{"formula": "reaction Ru(CH2CHCH2)2(cod)* + O* → Ru(CH2CHCH2)(CH2CCH2)(cod)* + OH* on Ru(0001) precovered with 7.5 O per nm²", "case": "1.59 nm² cell, cod: 1,5-cyclooctadiene", "xc": "rev-vdW-DF2", "remark": "this method missed its lab check on clean surfaces' barriers; the clean surface's cell may differ in width", "energy of the transition state less that on the clean surface, both relative to the gas [eV]": 0.91}
{"formula": "reaction AlH3(N(CH3)3)* → AlH3* + N(CH3)3* on Ir(111) precovered with 1.9 hfac per nm²", "case": "1.61 nm² cell, hfac: hexafluoroacetylacetonate", "xc": "r2SCAN+rVV10//rev-vdW-DF2", "remark": "the same calculation in rev-vdW-DF2 missed its lab check on clean surfaces' barriers; the barrier may be too high, as the path starts above the reactants' lowest state; only an estimate, as no saddle converged; the clean surface's value is doubtful; the clean surface's cell may differ in width; further bonds break past the saddle", "energy of the transition state less that on the clean surface, both relative to the gas [eV]": 0.09}